{"formula": "cleavage of SiF3-SiH2PH2 at its Si-Si bond by OH⁻ in water, as a cluster model for phosphorus-doped silicon", "case": "microsolvated by 3 extra waters, 1 mol/L etchant, associative route", "xc": "ωB97M-V/SMD//B3LYP-D4", "remark": "this method missed its lab check", "ΔEel (separated reactants → INT1 adduct) [kJ mol⁻¹]": -146.5, "second-transition-state electronic energy ΔE measured from the isolated reactants (Si–Si bond scission) [kJ mol⁻¹]": -70.2, "E_elec rel. to isolated reactants (2nd intermediate, bond broken, new group on centre) [kJ mol⁻¹]": -79.9, "third transition-state electronic energy for 2 hydrogen transfers, referenced to infinitely separated reactants [kJ mol⁻¹]": -74.8, "ΔEel(separated reactants → product complex) [kJ mol⁻¹]": -252.0}
{"formula": "SiF3-Si(SiH3)2GeH3/F⁻ etch reaction (SiGe cluster model, Si-Si bond breaking, aqueous)", "case": "microsolvated by 3 extra waters, 1 mol/L etchant, associative route", "xc": "ωB97M-V/SMD//B3LYP-D4", "remark": "this method missed its lab check", "ΔEel (separated reactants → INT1 adduct) [kJ mol⁻¹]": -99.2, "electronic energy of the second transition state (formation of the Si–O bond) with respect to the isolated reactants [kJ mol⁻¹]": -83.5, "electronic energy of the addition intermediate Int2 relative to the separated-reactant asymptote [kJ mol⁻¹]": -100.9, "electronic energy of the third intermediate, bond-cleaved species carrying a new group on the central atom, measured from the separated reactants [kJ mol⁻¹]": -72.2, "TS4 (2-fold H transfer) ΔEel vs. infinitely separated reactants [kJ mol⁻¹]": -66.7, "ΔEel(separated reactants → product complex) [kJ mol⁻¹]": -193.4}